First-principles data

When Zn3Zr2Y3 (Immm, orthorhombic) is calculated with r2SCAN, the plasma frequency is 2.92 eV, the rms Fermi velocity is 3.33 ×10⁵ m/s, the resistivity times mean free path is 20.6 ×10⁻¹⁶ Ω m², the lowest plasma frequency is 1.96 eV, the highest plasma frequency is 3.79 eV and the resistivity times mean free path along best axis is 13.2 ×10⁻¹⁶ Ω m².
We ran r2SCAN on AuPdGe2 (P21/m, monoclinic) and found that its plasma frequency is 5.40 eV, its rms Fermi velocity is 8.26 ×10⁵ m/s, its resistivity times mean free path is 14.8 ×10⁻¹⁶ Ω m², its lowest plasma frequency is 4.77 eV, its highest plasma frequency is 5.95 eV and its resistivity times mean free path along best axis is 12.6 ×10⁻¹⁶ Ω m².